| Formula | Symmetry | System | Method | Result |
|---|---|---|---|---|
| δ-Pd2Al3 | - | Ca_Pd defect, 1 out of 18 | r²SCAN | substitution energy 3.87 eV |
| KInF3 | R-3 | - | N12 | volume 18.6 Å³/atom |